Crystal	Space group	System	Method	Remark	Result	lab value
AgAu2	I4/mmm, no. 139	substitutional platinum on the silver site, 1 in 9	AM05	doubtful: it includes the strain energy of another functional's geometry	substitution energy 0.01 eV	-
AgYMg2	F-43m, no. 216	-	r2SCAN+D3(BJ)+SOC	-	electronic density of states near the Fermi level (within about 0.2 eV) 0.534 states/eV per atom; mean carrier speed at the Fermi energy 4.604 10⁵ m/s	-
LuRbFr2F6	Fm-3m, no. 225	-	DFT-PBEsol	-	formation enthalpy -3.27 eV/atom	-
Nb2O5	P-1, no. 2	substitutional cobalt on the niobium site, 1 in 8	HISS	doubtful	computed largest gap near EF 1.938 eV	undoped Nb2O5 (amorphous): band gap 3.4 eV
LaSc5Al4	P4/mmm	(110) surface, 9.5 Å film	rev-vdW-DF2	-	computed energy gap 0.00 eV	-
InZn6Cu6	C2/m, no. 12	neutral zinc-site vacancy (site 3 of 3), 26-atom cell	DFT-r2SCAN	-	electronic density of states near the Fermi level (within about 0.4 eV) 0.262 states/eV per atom	-
Co4Hf3Ge2Si2	Immm, no. 71	neutral germanium-site vacancy, 33-atom cell	DFT-r2SCAN	-	average outward displacement of the defect's nearest neighbors -0.038 Å; maximum atomic displacement in the host lattice 0.102 Å	-
Cu7Ni5	P3m1, no. 156	-	PBEsol+DMFT	-	largest screened d-shell local moment in the paramagnetic phase 0.315 μB; largest instantaneous d-electron local moment 1.031 μB	-
A15 V3Au	Pm-3n	Lu substituting for Au, 25% Lu	DFT-r2SCAN	-	electronic density of states near the Fermi level (within about 0.4 eV) 1.232 states/eV per atom	-
Mn3Na2Cl8	R-3m, no. 166	-	HLE17	-	largest local spin magnetic moment μ_spin 4.617 μB	-
Pd3BaGe	Imma, no. 74	substitutional silicon on the germanium site, 1 in 6	r2SCAN+rVV10	-	electronic density of states near the Fermi level (within about 0.4 eV) 0.394 states/eV per atom	-
SnGeSSe3	P21/m, no. 11	-	DFT (LDA)	doubtful: it includes the strain energy of another functional's geometry	formation enthalpy -0.27 eV/atom	-
(100) Al4Cr3 surface	I4/mmm, no. 139	7.5 Å film	MVS	doubtful	magnetization M 0.71 μ_B/atom	-
Ti2WC2Si	P63/mmc, no. 194	-	DFT-PBEsol	-	electronic density of states near the Fermi level (within about 0.4 eV) 0.461 states/eV per atom	-
Cs2MgBr4	I4/mmm	(100) surface, 10.7 Å film	DFT-HSE06	-	surface energy γ 0.13 J/m^2	-
FeOCl-type ZrNCl	-	2D sheet, 1 layer	r2SCAN+rVV10	-	VBM depth below vacuum 6.76 eV	-
Zn2PtCa	R3m, no. 160	-	DFT-PBEsol	-	lowest zone-center optical phonon frequency (negative if imaginary) 70.46 cm^-1	-
ZrSSe	Cm, no. 8	-	r2SCAN+D3(BJ)	-	formation enthalpy -1.72 eV/atom	-
In2SSe2	-	2D sheet	TASK	-	EA 4.02 eV	-
AuAg7	Fm-3m	Mg substituting for Ag (next to 12 Ag), 1 in 28	r2SCAN+SOC	-	electronic density of states near the Fermi level (within about 0.4 eV) 0.268 states/eV per atom	-
GaCuBr4	C2, no. 5	-	evGW0@r2SCAN	-	onset of the high-absorption region (α ≥ 10/μm) 4.377 eV; power reflection coefficient at 589 nm 10.91 %; 589 nm refractive index 1.987; Im(ñ) at 589 nm 0.000; 193 nm refractive index 2.844; Im(ñ) at 193 nm 0.735	-
ordered ZnS0.2Se0.8	I-4, no. 82	-	PET-MAD-S 1.6 (machine-learned potential)	-	elastic constant C44 41.94 GPa; Poisson's ratio (Hill) 0.290; polycrystalline P-wave velocity 4.536 km/s; polycrystalline transverse sound velocity 2.467 km/s; ΘD (elastic) 292.1 K	-
(110) CrW4Ta3 surface	P4/mmm, no. 123	11.1 Å film	DFT-HSE06	doubtful: it includes the strain energy of another functional's geometry	surface energy γ 3.24 J/m^2	-
(110) YLa2Mg surface	P4mm, no. 99	7.8 Å film	MS-B86bl	-	electronic density of states near the Fermi level (within about 0.2 eV) 1.384 states/eV per atom	-